crystal  case  method  remark  result
Si(100)-(2×1), with one H on each dimer atom  etch step (*Si)2(*SiH)SiH + I(g) → (*Si)2(*SiH)Si• + HI(g) (I• taking H), 1.18 nm² cell  r2SCAN+rVV10  its k-points omit Γ, so the gap may be too wide  E_HOMO − E_vac of the slab before reaction -5.26 eV; E_LUMO (slab, before reaction, vs. vacuum) -3.56 eV; highest occupied eigenvalue of the reacted slab, referenced to the vacuum level, with no gas-phase products present -5.11 eV; lowest unoccupied orbital energy ε_LUMO of the slab relative to E_vac (post-step, any volatile product removed) -3.98 eV
amorphous Si3N4 slab terminated by F (4.3 per nm²) and NH (4.3 per nm²)  inhibitor layer of butanethiol (bound by BuSH → C4H9S* + H*, opening a bond of the surface), 1.16 nm² slab cell, inhibitor loading 0.9 molecules/nm²  r2SCAN+rVV10  one patch of a glass that a learned potential made; sensitive to the site; the slab has a lower form; this layer may not form  highest occupied level of the slab relative to vacuum -5.94 eV; slab CBM vs. vacuum -1.57 eV
α-cristobalite SiO2(101) with 4.9 single silanols per nm²  etch step (*O)3Si(CF3) + HCl(g) → (*O)3SiCl + CHF3(g) (HCl replacing CF3), 1.63 nm² cell  r2SCAN+rVV10  -  highest occupied eigenvalue of the reacted slab, referenced to the vacuum level, with no gas-phase products present -8.24 eV; lowest unoccupied orbital energy ε_LUMO of the slab relative to E_vac (post-step, any volatile product removed) -1.60 eV; change in perpendicular dipole moment per cell from the starting surface to the end of the step (positive towards the vacuum, any evolved gas removed) 0.10 e Å
(100) germanium with a 2×1 dimer reconstruction and every dimer atom singly H-terminated  etch step (*Ge)2(*GeH)GeH + F(g) → (*Ge)2(*GeH)Ge• + HF(g) (F• taking H), 1.28 nm² surface cell  r2SCAN+rVV10  its k-points omit Γ, so the gap may be too wide  E_HOMO − E_vac of the slab before reaction -4.92 eV; E_LUMO (slab, before reaction, vs. vacuum) -3.54 eV; highest occupied eigenvalue of the reacted slab, referenced to the vacuum level, with no gas-phase products present -4.94 eV; lowest unoccupied orbital energy ε_LUMO of the slab relative to E_vac (post-step, any volatile product removed) -4.17 eV
HF-exposed hydroxylated m-HfO2(001) (starting surface 7.6 bridging OH/nm², HF uptake 1.9 per nm²)  1.05 nm² surface cell  r2SCAN+rVV10  -  valence band maximum of the slab relative to vacuum -6.90 eV; LUMO level of the slab relative to vacuum -2.13 eV